DFT results

| formula | space group | case | method | result |
|---|---|---|---|---|
| Ca2GeP2 | Cmc21 | (100) surface, 7.6 Å film | PBEsol | theoretical direct band gap 0.667 eV |
| Ta2MnSe4 | P-1 | Fe substituting for Mn, 1 in 4 | r2SCAN | N(E) within ~0.4 eV of EF 0.297 states/eV per atom; spin polarization ratio near the Fermi energy 6.75 %; total spin magnetic moment of the cell 0.887 μB; max. atomic spin moment ms 4.340 μB |